DFT results

pyrite-type iridium ditelluride / r2SCAN+rVV10 / total magnetic moment per atom 0.00 μ_B/atom
LuTa3B8 (P6/mmm) / r2SCAN / bulk modulus B 276 GPa
LiHg2Br5 (Cm) / r2SCAN+rVV10 / formation energy per atom -0.81 eV per atom
RbScS2 (R-3m) / r2SCAN+rVV10 / density ρ 3.37 g/cm³ / decomposition energy (negative if stable) -60 meV/atom / crystal binding energy relative to isolated atoms 4.82 eV per atom
Mn2TlSbTe (I4mm) / r2SCAN / energetic preference for ferromagnetism over the lowest-lying alternative ordering -336 meV per magnetic atom
Ca2Lu2O5 (Cmcm) / r2SCAN / formation energy per atom -3.54 eV per atom
KTiSb (P4/nmm) / r2SCAN+rVV10 / formation energy per atom -0.53 eV per atom
UAs (uranium monoarsenide) (R-3m) / r2SCAN / density ρ 10.12 g/cm³ / decomposition energy (negative if stable) -245 meV/atom / crystal binding energy relative to isolated atoms 5.37 eV per atom / DOS(E_F) 0.57 per eV per atom; vs observed: UAs (Fm-3m): cohesive energy = 1046 kJ/mol (heats of formation); UAs (face-centred cubic, Fm-3m): density = 10.77 g/cm³
HfTaSi (Pnma) / PBE / V/N 17.7 Å³ per atom
VOF (vanadium(III) oxyfluoride) (P4_12_12), transition: Curie / r2SCAN+rVV10 fit to orders, Monte Carlo / Curie point from a fit to magnetic orderings 211 K
(C4N2Cl4)(Cl2)2 (P-1) / r2SCAN+D4 / computed smallest direct gap 2.89 eV
Mn3SnC (Pm-3m) / r2SCAN / formation energy per atom -0.09 eV per atom
La2NiCoO6 (P-1) / r2SCAN+U / V/N 11.7 Å³ per atom
SrAl2S4 (strontium thioaluminate) (I-4) / HSEsol / formation energy per atom -1.58 eV per atom
M'-LuTaO4 (P2/c) / r2SCAN / density ρ 9.77 g/cm³ / decomposition energy (negative if stable) -64 meV/atom / crystal binding energy relative to isolated atoms 7.47 eV per atom; vs observed: LuTaO4 (phase not stated): density = 9.75 g/cm³
CePd2Al7 (Cmmm) / r2SCAN / formation energy per atom -0.53 eV per atom
LiAuO2 (Pmmm) / HSE06 / computed energy band gap 2.29 eV
BaFe2Ge2 (I4/mmm) / r2SCAN+rVV10 / total magnetic moment per atom 0.00 μ_B/atom
Li3TaS4 (Pmn2_1) / HSE06 / V/N 21.8 Å³ per atom
Na3LaI3Br3 (P2_1/c) / r2SCAN+rVV10 / V/N 32.7 Å³ per atom
Li5Mn3O8 (P1) / r2SCAN+U / computed smallest direct gap 1.12 eV
MoIBr3 (P2_1/m) / r2SCAN+rVV10 / total magnetic moment per atom 0.00 μ_B/atom
LaNiIn (P-62m) / r2SCAN / density ρ 7.74 g/cm³ / decomposition energy (negative if stable) 41 meV/atom / crystal binding energy relative to isolated atoms 4.16 eV per atom / DOS(E_F) 0.94 per eV per atom
CoNi2ZnAl2 (P4/mmm) / r2SCAN / elastic shear modulus 70 GPa / modulus of elasticity 185 GPa